Simulation summary

Calculations on thermal Ru ALD (precursor: Ru(TMM)(CO)3, first reactant: HI, second reactant: H2, substrate: Ru(0001)) (doses: 10 Pa for 2 s then 100 Pa for 10 s then 100 Pa for 10 s, with 5 s purges, tmm: trimethylenemethane) with a mean-field microkinetic model on rev-vdW-DF2 (worse than guessing on published processes) (remark: this model missed its lab check; the model has no sink for the precursor's carbon, so any that stays limits growth; no growth of Ru, with solid C favoured; that may be false, as this functional puts deposition too far uphill; not yet steady) yield a net Ru deposition per ALD cycle at 100 °C of 0.044 atoms/nm².